Computed values

We ran PBEsol on MnFe2Co2 (Imm2) (remark: doubtful) and found that its theoretical bandgap is 0.00 eV. When W_Nb in NbAs (I41md) (1 of 18 replaced) is calculated with MACE-MPA-0 (machine-learned potential), the energy of substitution is 1.53 eV.